{"compound": "reaction SiCl3* → SiCl2* + Cl* on Ru/Si-terminated CsCl-type RuSi(110) precovered with 14.4 Si per nm²", "system": "surface cell area 0.97 nm²", "method": "optB88-vdW//rev-vdW-DF2", "remark": "the same calculation in rev-vdW-DF2 missed its lab check on clean surfaces' barriers; the clean surface's value is doubtful", "energy of the transition state less that on the clean surface, both relative to the gas [eV]": 0.46}
{"compound": "near-interface Si-N bond (regular, non-defective) in Si3N4 on polar-face Al0.25Ga0.75N", "system": "1.1 Å into the amorphous Si3N4 from interface 2, the N face, (000-1), of Al0.25Ga0.75N against Si3N4, total charge 0, reaction: among the atoms of Si-N + a free H atom, a step that forms N-H", "method": "r2SCAN", "remark": "one path at one site in one model; a more direct path may be much lower; an end point may not be fully relaxed; the start is hardly a minimum; more than one step, with one saddle converged; the path dips below its end; only H's modes are counted; not checked against measurements", "zero-point correction to the forward barrier (with hydrogen) [eV]": -0.027, "zero-point correction to the forward barrier (with deuterium) [eV]": -0.019, "zero-point correction to the reverse barrier (with hydrogen) [eV]": -0.240, "zero-point correction to the reverse barrier (with deuterium) [eV]": -0.169, "zero-point correction to the reaction energy (with hydrogen) [eV]": 0.212, "zero-point correction to the reaction energy (with deuterium) [eV]": 0.150}
{"compound": "oxygen vacancy near the a-HfO2/a-Al2O3 interface", "system": "3-coordinated site (all Hf) in amorphous HfO2, 4.1 Å away from interface 1", "method": "HSE06", "remark": "one site in one model", "net spin moment (charge state 0) [μB]": 0.00, "shortest distance across the vacancy, Hf-Hf (charge state 0) [Å]": 3.50}
{"compound": "fluorinated m-HfO2(-111) slab with F coverage of 18.3 nm⁻²", "system": "recoil ejection of O from the surface, O bound to the surface by 3 O-Hf bonds and 1.84 Å lower than the top atom of the slab, kicked 50° off the outward normal along a random unobstructed azimuth, 1.31 nm² lateral cell, 0 K", "method": "HSE06 on r²SCAN geometries", "remark": "not checked against measurements", "frozen-atom removal energy (to take neutral O far away with every atom frozen) [eV]": 9.54}
{"compound": "cubic intermetallic RhAl", "space_group": "Pm-3m, no. 221", "system": "vacancy-mediated Au diffusion, replacing aluminum, with an aluminum-site vacancy as its partner", "method": "PBEsol on r²SCAN geometries", "remark": "the same calculation in r2SCAN missed its lab check", "activation energy of diffusion at a fixed vacancy concentration [eV]": 2.80}
{"compound": "thermal ALD of Rh on Rh(100) with a Rh(MeCp)(chd) half-cycle then a H2 half-cycle", "system": "doses: 10 Pa for 2 s then 100 Pa for 10 s, with 5 s purges, chd: 1,3-cyclohexadiene", "method": "a mean-field microkinetic model on r²SCAN+rVV10//rev-vdW-DF2 (worse than guessing on published processes)", "remark": "this model missed its lab check; the model has no sink for the precursor's carbon, so any that stays limits growth; the window has gaps", "lowest temperature of the ALD window (scanned from 50 to 400 °C) [°C]": 75}
{"compound": "diamond(111) with every top-layer C capped by a single F", "system": "etch step (*C)3CF + F(g) → (*C)2CF2 + *C• (F• breaking the C-C back bond), 0.88 nm² surface cell", "method": "r²SCAN+rVV10", "remark": "its electronic state is in doubt", "zero-point correction to the reaction energy (from the separated reactants to the product) [eV]": 0.07}
{"compound": "gaseous Ni(EtCp)2", "system": "name: bis(ethylcyclopentadienyl)nickel", "method": "binary-encounter-Bethe (BEB) theory on G0W0 levels//ωB97X-D3(BJ)", "remark": "not checked against measurements", "total electron-impact ionization cross section at 50 eV [Å²]": 37.1, "total electron-impact ionization cross section at 70 eV [Å²]": 39.4, "total electron-impact ionization cross section at 100 eV [Å²]": 38.7, "total electron-impact ionization cross section at 200 eV [Å²]": 31.4, "total electron-impact ionization cross section at 500 eV [Å²]": 18.9, "total electron-impact ionization cross section at 1000 eV [Å²]": 11.6}
{"compound": "bare Mo(110)", "system": "one impact of a neutral 75 eV Ar atom, incident along the normal, aimed at a point 0.1 Å from the middle of the widest gap between the top atoms, on a line that passes 1.56 Å from Mo at the top and 1.72 Å from Mo at the top, slab at 0 K", "method": "r²SCAN molecular dynamics", "remark": "not checked against measurements; an atom ended towards the impact's periodic image; a longer run might end differently; not converged with the k-mesh; one trajectory, not a mean", "number of the slab's bonds left broken (between the atoms that remain, after relaxing)": 9, "number of new bonds in the slab (between the atoms that remain, after relaxing)": 3}
{"compound": "reaction Ir(cod)(Cp)* → Ir(cyclo[CCH2CH2CHCHCH2CH2CH])(Cp)* + H* on Ir(211) precovered with 5.5 H per nm²", "system": "1.82 nm² cell, cod: 1,5-cyclooctadiene", "method": "rev-vdW-DF2", "remark": "the barrier may be far too high, as the path may not begin at the reactant's lowest pose", "C-H distance in the transition state (breaking bond) [Å]": 1.56, "magnitude of the transition state's imaginary frequency (rigid slab) [cm-1]": 663, "net Bader charge on the adsorbate in the transition state [e]": 0.14, "zero-point correction to the forward barrier [eV]": -0.14}
{"compound": "bare (0001)-oriented ruthenium surface", "system": "C atom (bonded to 3 H and C; one of 8 alike) of intact adsorbed Hf(NEt2)4, adsorption density 0.63 nm⁻²", "method": "PBEsol ΔSCF on r²SCAN+rVV10 geometries", "remark": "its lab check passed, but had no case like this", "core-level C 1s binding energy (from the Fermi level, calibrated to one measured line) [eV]": 284.59}
{"compound": "mono-H-terminated Ge(100)-(2×1) (one H bonded to each dimer atom) following adsorption of 1.6 HF per nm²", "system": "removal of one surface atom as GeF2(g), 1.28 nm² surface cell", "method": "r²SCAN+rVV10", "remark": "not checked against measurements; a rebuilt layer, which a real surface needn't reach; an upper bound", "removal energy (at the easiest site found, with any ligands taken from the surface) [eV]": 2.58}
{"compound": "hydroxylated (0001) surface of α-Al2O3 at a bridging OH coverage of 15.3 nm⁻²", "system": "band of the O-H stretch of weakly hydrogen-bonded OH bonded to two Al (3 modes per cell) at the reacting site after the step O-H* + HfBr4 → O-HfBr3* + HBr, cell area 1.4 nm²", "method": "PBEsol", "remark": "not checked against measurements; the product may have lower forms; rough, from few k-points", "infrared intensity (per cell, summed over both in-plane directions) [km/mol]": 760}
{"compound": "OH-terminated α-cristobalite SiO2(101) bearing 4.9 single Si–OH groups per square nanometer", "system": "C atom (in a molecule with no bond to the surface; bonded to 3 H and N; one of 10 alike) of intact adsorbed Ta(NMe2)5, adsorption density 0.61 nm⁻²", "method": "PBEsol ΔSCF on r²SCAN+rVV10 geometries", "remark": "its lab check passed, but had no case like this; at best metastable, as a reacted form is lower", "core-level C 1s binding energy (from the vacuum level of the adsorbate-free surface, calibrated to one measured line) [eV]": 290.48}
{"compound": "amorphous gallium zinc oxide with an atomic Ga:Zn ratio of 1:2", "system": "Ga atom (neighbours O at 1.82, 1.84 and 1.86 Å; H at 1.68 Å; nearest metal Zn at 2.77 Å; 1.68 Å from the defect) at an O vacancy with one H 4.0 Å away (charge -1; as H on metal; the missing O was bonded to 1 Ga and 2 Zn; the metals nearest to the vacant site are Zn at 1.4 Å, Zn at 1.7 Å, Ga at 2.1 Å, Ga at 3.1 Å and Zn at 3.2 Å)", "method": "r2SCAN", "remark": "not checked against measurements; a learned potential made the glass; metals trap two of the electrons, and in HSE06 such forms are almost never as stable as charge +1; without the cell's charged background, about 0.2 eV higher per unit of positive charge; with the core hole its sign may differ", "initial-state Ga 1s binding-energy shift (relative to its element's mean in the defect-free film) [eV]": 0.29, "initial-state Ga 1s binding-energy shift (relative to the same atom without the defect) [eV]": 0.77}
{"compound": "zinc-blende InP", "space_group": "F-43m", "system": "Be on In's site next to P on In's site, charge +1, Cs symmetry, local vibrational mode: the 5th highest of 14 found about its light atoms", "method": "r2SCAN", "remark": "further local modes may be missing; the cell may be too small", "harmonic wavenumber [cm-1]": 370}
{"compound": "Si(100)-(2×1), with one H on each dimer atom", "system": "band of the symmetric C-H stretch of CH3 bonded to O (2 modes per cell) at the reacting site after the step Si-H* + SiPh(OMe)3 → Si-SiPh(OMe)2* + MeOH, 1.2 nm² cell", "method": "r²SCAN+rVV10", "remark": "the product may have lower forms", "mean length of the stretching bonds [Å]": 1.096, "Cartesian force constant between the bond's two atoms (along the bond) [eV/Å²]": 28.8}
{"compound": "trigonal intermetallic Cu2Al3", "space_group": "P-3m1, no. 164", "system": "free-standing 0.41 nm thick (11-20) film, 2-layer slab at 300 K, current in the [0001] direction", "method": "PBEsol on rescaled r²SCAN geometries", "remark": "not checked against measurements", "ballistic conductance per width [G₀/nm]": 3.76, "ballistic conductance per cross-sectional area [×10¹⁵ S/m²]": 0.711, "ratio to the bulk's ballistic conductance per area": 1.24, "ratio to the bulk's conductivity (at the same constant relaxation time)": 1.19}
{"compound": "Si4O5N2/Si(001) stack", "system": "interstitial H (charge -1; 7.4 Å into the Si from the interface; nearest its centre are H at 0.0 Å, Si at 1.7 Å and Si at 2.3 Å) in a stack", "method": "PBEsol on HSE06 geometries", "remark": "atoms' shifts narrowly missed their lab check; one small model of the interface", "initial-state Si 2p binding-energy shift caused by the defect (mean over 2 atoms 2.8 Å from the defect's centre) [eV]": -0.29, "initial-state Si 2p binding-energy shift caused by the defect (one atom 3.0 Å from the defect's centre) [eV]": -0.26, "initial-state Si 2p binding-energy shift caused by the defect (one atom 4.1 Å from the defect's centre) [eV]": -0.51, "initial-state Si 2p binding-energy shift caused by the defect (mean over 2 atoms 4.4 Å from the defect's centre) [eV]": -0.27, "initial-state Si 2p binding-energy shift caused by the defect (mean over 3 atoms 4.5 Å from the defect's centre) [eV]": -0.29}
{"compound": "Si3H8* → SiH3SiH2SiH2* + H* on I-precovered, Si-terminated tetragonal MoSi2(112) (5.6 I/nm²)", "system": "surface cell area 1.24 nm²", "method": "r²SCAN+rVV10//rev-vdW-DF2", "remark": "the same calculation in rev-vdW-DF2 missed its lab check on clean surfaces' barriers; the barrier may be far too high, as the path may not begin at the reactant's lowest pose; the surface itself rearranges; the layer rearranges into a higher form than its reference, and a lower one may exist; the search may have missed a lower arrangement of the layer", "energy of the transition state relative to the gas-phase reactant [eV]": 0.67}
{"compound": "bare Si0.5Ge0.5(100), with buckled dimers (p(2×2))", "system": "Si atom (in F3Si; bonded to 3 F, and to Ge of the surface) of reacted SiF4 (split into F3Si (on Ge) and F (on Si)), coverage 0.82 per nm²", "method": "r²SCAN ΔSCF on r²SCAN+rVV10 geometries", "remark": "its lab check passed, but had no case like this; one random arrangement of the alloy; other products may be lower", "core-level Si 2p3/2 binding energy (from the vacuum level of the adsorbate-free surface, calibrated to one measured line) [eV]": 107.84, "core-level Si 2p3/2 binding-energy shift (relative to the substrate's own line) [eV]": 3.63, "initial-state part of the Si 2p3/2 shift (relative to the substrate's own line) [eV]": 1.82, "final-state (screening) part of the Si 2p3/2 shift (relative to the substrate's own line) [eV]": 1.81}
{"compound": "gaseous SbCl2(OMe)", "system": "name: dichloro(methoxo)antimony", "method": "binary-encounter-Bethe (BEB) theory on G0W0 levels//ωB97X-D3(BJ)", "remark": "not checked against measurements", "electron energy at the peak of the ionization cross section [eV]": 70}
{"compound": "hexagonal aluminum nitride (AlN)", "space_group": "P63mc, no. 186", "system": "Sn on Al's site at the threading mixed (a+c) dislocation, 1/3⟨11-23⟩(1-100) slip system, dislocation line along [0001], lowest-energy core configuration found, 1 defect per 10.0 Å of dislocation length", "method": "HSE06 on r²SCAN geometries", "remark": "not checked against measurements", "most stable charge state (at the core, Fermi level at mid-gap) [e]": -1, "most stable charge state (in the bulk, Fermi level at mid-gap) [e]": 1, "transition level above the bulk valence band (+1/-1, at the core) [eV]": 2.70, "transition level above the bulk valence band (+1/-1, in the bulk) [eV]": 4.50}
{"compound": "a-GeSe2", "system": "one HF molecule, at rest in the lowest-energy site of one cell, centered 3.03 Å from the nearest atom of the pristine glass, shortest contact H–Se 2.18 Å", "method": "r²SCAN+rVV10", "remark": "a learned potential made the glass", "Bader charge of the molecule [e]": -0.11, "bond length in the molecule [Å]": 0.969, "largest displacement of an atom of the glass [Å]": 0.26, "strain energy of the glass [eV]": 0.04}
{"compound": "F_O in a-InGaZnO4", "system": "oxygen position formerly bound to three zinc atoms at 1.92, 1.95 and 2.22 Å and one indium atom at 2.09 Å", "method": "DD-PBE0", "remark": "a learned potential made the glass; not checked against measurements; one site in one model", "Fermi level, counted upwards from the conduction band minimum, at which the ion takes two electrons and parts into a neutral O vacancy and a distant ion (charge +1) [eV]": 0.04}
{"compound": "surface-bound Al(C2H5)Cl on aluminum-terminated NiAl(100)", "method": "rev-vdW-DF2", "remark": "this method missed its lab check", "formation energy (against Al(s), CH4(g), HCl(g) and H2(g)) [eV]": -1.31}
{"compound": "HfO2:Sc (Pca2₁, 6.25% cation-site substitution, 1.56% of O sites vacant for charge balance)", "system": "ε = +1% (biaxial), (111) film, Hf30Sc2O63 SQS supercell, uniform P reversal, spacer and polar layers trading places", "method": "r2SCAN", "remark": "the same calculation in r2SCAN+rVV10 missed its lab check; another path to the same state is lower; real films switch at far lower fields", "intrinsic coercive field from the path's steepest slope (forward) [MV/cm]": 14.5, "intrinsic coercive field from the path's steepest slope (backward) [MV/cm]": 14.1}
{"compound": "amorphous indium gallium zinc oxide with an atomic ratio of In:Ga:Zn = 1:3:2", "system": "Ga atom (bonded to 5 O at 1.88 to 2.09 Å), undefected host, quenched structure no. 6", "method": "HSE06 on r²SCAN geometries", "remark": "such values missed their lab check; a learned potential made the glass", "quadrupole coupling C_Q of ⁷¹Ga [MHz]": -14.0}
{"compound": "ZrO2:Er (Pca2₁, 6.25% cation-site substitution, 1.56% of O sites vacant for charge balance)", "system": "film orientation (001), 0% biaxial strain, single quasi-random Zr30Er2O63 supercell, lowest unconstrained path located for switching 32 formula units", "method": "HSE06 on r²SCAN+rVV10 geometries", "remark": "4f levels left out", "calculated band gap (at the transition state) [eV]": 5.27}
{"compound": "gas-phase oxidative addition CuCp + SiH4 → CuH(SiH3)Cp", "method": "ωB97X-D3(BJ)", "remark": "a species has a lower, rearranged form; a species is a high-lying triplet, not what would really form", "reaction entropy at 298 K and 1 bar [J/(mol K)]": -83.2, "zero-point contribution to the reaction enthalpy [kJ/mol]": -7.6}
{"compound": "hydroxylated w-ZnO(10-10), 3.0 OH_t + 3.0 OH_b + 3.0 H2O per nm²", "system": "surface O atom (bonded to H, and to Si of the adsorbate; accepting an H bond from O, donating an H bond to Cl; 0.9 Å above the adsorbate-free surface's top heavy atom) beside reacted SiMe3Cl (split into C3H10OSi (with OH from the slab, with no bond to the surface) and Cl (on Zn)), adsorption density 0.75 nm⁻²", "method": "PBEsol ΔSCF on r²SCAN+rVV10 geometries", "remark": "its lab check passed, but had no case like this; other products may be lower", "core-level O 1s binding energy (from the vacuum level of the adsorbate-free surface, calibrated to one measured line) [eV]": 536.78, "core-level O 1s binding-energy shift (relative to the substrate's own line) [eV]": 1.73}
{"compound": "gaseous GaMe(SMe)", "system": "name: (methanethiolato)(methyl)gallium", "method": "binary-encounter-Bethe (BEB) theory on Hartree-Fock orbitals with an ωB97M-V threshold", "remark": "this method missed its lab check", "peak total electron-impact ionization cross section [Å²]": 13.0}